DFT results

| Formula | Case | Theory | Remark | Gibbs energy rise at 25 °C (between the two points that set ωB97M-V's barrier) [kJ/mol] |
|---|---|---|---|---|
| F⁻-induced Hf–N scission under aqueous conditions in the HfF₃-NHHf(OH)₃ cluster model of an oxidized hafnium nitride surface | explicit solvation by 3 further H2O, 1 mol dm⁻³ etchant, mechanism in which the metal first coordinates the new ligand | B3LYP-D4/C-PCM | this method missed its lab check; the metal has fewer neighbors than in many solids, so may react far more easily than its film; the metal may hold too few waters; ωB97M-V's barriers on metals are below measured ones; forms with a further bridge, which can be much lower, were left out | 86.2 |